Calculated properties

Formula, Space group, Case, Functional, Remark, E_form [eV]
Ti₃VTe₆, R-3, "neutral Te on the Ti site (Te_Ti) (7-fold site), 30-atom cell, μi = μi(pure element)", MACE-MPA-0 (machine-learned potential), -, 2.96
RaGa2SiSe6, P1, "neutral Se vacancy (site 2 of 6), 30-atom cell, from the pure elements", PET-MAD-S 1.6 (machine-learned potential), -, 2.50
Pb₂Ti₄O₉F₂, C2/m, "neutral O vacancy (V_O) (site 3 of 5), 34-atom cell, μi = μi(pure element)", r2SCAN, doubtful, 5.64
TaPtS₂Se₂, P3m1, "neutral Pt on the Ta site (Pt_Ta), 24-atom cell, μi = μi(pure element)", LDA, doubtful: it includes the strain energy of another functional's geometry, 2.14
Zr₃Pd₄Sb₄, I-42m, "neutral Sb vacancy (V_Sb) (site 1 of 2), 33-atom cell, μi = μi(pure element)", HSE06, doubtful: it includes the strain energy of another functional's geometry, 4.81
WMo₃S₄Te₄, P-6m2, "neutral Mo vacancy (V_Mo) (next to 6 Te), 48-atom cell, μi = μi(pure element)", BEEF-vdW, doubtful: it includes the strain energy of another functional's geometry, 2.44
Y5AgCu2, I4/mcm, "neutral Cu interstitial, 32-atom cell, from the pure elements", SevenNet-l3i5 (machine-learned potential), -, 0.12
Sc₅CO₅, C2/m, "neutral O vacancy (V_O) (site 1 of 3), 33-atom cell, μi = μi(pure element)", HSE06, doubtful: it includes the strain energy of another functional's geometry, 6.96
NiAlSn, F-43m, "neutral Sn vacancy (V_Sn), 24-atom cell, μi = μi(pure element)", SCAN+rVV10, doubtful: it includes the strain energy of another functional's geometry, 3.21
Ca₃Pt₂Rh₂Ge₄, Immm, "neutral Pt vacancy (V_Pt), 33-atom cell, μi = μi(pure element)", r2SCAN+D3(BJ)-ATM, doubtful: it includes the strain energy of another functional's geometry, 2.12
Co₃Sn₂, R-3m, "neutral Sn vacancy (V_Sn) (6-fold site), 30-atom supercell, Co-rich conditions", PBEsol, -, 2.37
Ag14GaGe, Amm2, "neutral Ag vacancy (site 3 of 7), 32-atom cell, from the pure elements", PBEsol, -, 0.87
MnBr2, P63mc, "neutral Br vacancy (site 2 of 2), 24-atom cell, Br-rich", rev-vdW-DF2, -, 3.18
TaW₄, I4/m, "neutral W vacancy (V_W), 25-atom supercell, Ta-rich conditions", WC, doubtful: it includes the strain energy of another functional's geometry, 4.33
Cd₃Zn₂S₄Te, Imm2, "neutral Zn vacancy (V_Zn) (next to 2 S and 2 Te), 30-atom cell, μi = μi(pure element)", AM05, doubtful: it includes the strain energy of another functional's geometry, 2.11
Sc4CoZnGa2, R-3m, "neutral Ga-on-Sc antisite (14-fold site), 32-atom cell, from the pure elements", r2SCAN+rVV10, -, 1.23
Pb₈Se₃Te₅, Pmm2, "neutral Te vacancy (V_Te) (site 2 of 3), 32-atom cell, μi = μi(pure element)", PBEsol, -, 1.93
CaRu₆P₄, P-6m2, "neutral interstitial N (Nᵢ), 33-atom cell, μi = μi(pure element)", PET-MAD-S 1.6 (machine-learned potential), -, 1.59
MgCd₂Te₃, P2₁, "neutral Cd vacancy (V_Cd) (site 1 of 2), 24-atom cell, μi = μi(pure element)", HSE06, doubtful: it includes the strain energy of another functional's geometry, 3.54
Nb₅C₄N, R-3m, "neutral C vacancy (V_C) (site 2 of 2), 40-atom cell, μi = μi(pure element)", PET-OMat-S (machine-learned potential), -, -0.07
Sr₂Au₄AgZn₃, P-4m2, "neutral Au vacancy (V_Au) (site 3 of 3), 30-atom cell, μi = μi(pure element)", SevenNet-l3i5 (machine-learned potential), -, 0.96
SnSi₈C, Cm, "neutral Si vacancy (V_Si) (site 1 of 8), 30-atom cell, μi = μi(pure element)", PET-MAD-S 1.6 (machine-learned potential), -, 1.18
In2S3, Fddd, "neutral S vacancy (site 1 of 2), 40-atom cell, S-rich", HSE06, doubtful: it includes the strain energy of another functional's geometry, 2.48
Zr5Si2As, Fmmm, "neutral N interstitial, 32-atom cell, from the pure elements", r2SCAN, -, -2.64